DFT (r2SCAN) gives ScHf3V8 in Cm a mean Bader basin volume (Sc) of 11.7 Å³, a mean Bader basin volume (Hf) of 17.3 Å³ and a mean Bader basin volume (V) of 17.6 Å³. r2SCAN+rVV10 gives Tl₂GeBr₄ in C2/m a formation energy of -0.78 eV/atom. DFT (r2SCAN) gives Ir₃Bi₂S₂ in C2/m a states at the Fermi level of 0.34 per eV per atom. r2SCAN+rVV10 predicts that NpBrCl₂ in Cc has a hole mass (at 10° from the normal to the ab plane) of 2.3 m_e, a hole mass (along b) of 5.3 m_e and a hole mass (at 10° from a) of 19 m_e.